DFT results

Crystal	System	Method	Result
2H-aluminium nitride	Pt_Al defect	r2SCAN	net atomic charge of Pt from Bader analysis, defect charge state +3 1.21 e; net atomic charge of Pt from Bader analysis, defect charge state +2 1.04 e; net atomic charge of Pt from Bader analysis, defect charge state +1 0.85 e; net atomic charge of Pt from Bader analysis, defect charge state 0 0.64 e; net atomic charge of Pt from Bader analysis, defect charge state -1 0.33 e; net atomic charge of Pt from Bader analysis, defect charge state -2 -0.13 e
m-zirconium(IV) oxide	Pt_Zr defect	r2SCAN	net atomic charge of Pt from Bader analysis, defect charge state +2 1.94 e; net atomic charge of Pt from Bader analysis, defect charge state +1 1.82 e; net atomic charge of Pt from Bader analysis, defect charge state 0 1.65 e; net atomic charge of Pt from Bader analysis, defect charge state -2 0.90 e; net atomic charge of Pt from Bader analysis, defect charge state -4 0.02 e